DFT results

According to CHGNet 0.3.0 (machine-learned potential), Hf3VO8 (P-4m2) has a lowest ω_opt(Γ) (< 0 if imaginary) of -183.5 1/cm.
At the MACE-MPA-0 (machine-learned potential) level, ordered Al0.75In0.25 (Pm-3m) shows a lowest ω_opt(Γ) (< 0 if imaginary) of 100.2 1/cm.
At the PET-OMAD-S (machine-learned potential) level, YScInN3 (P3m1) shows a lowest ω_opt(Γ) (< 0 if imaginary) of 106.8 1/cm.
At the DFT (PBEsol) level, ordered Ga0.5Al0.5Sb (R3m) (biaxially strained by +2.4% in the (0001) plane) shows a lowest ω_opt(Γ) (< 0 if imaginary) of 43.33 1/cm.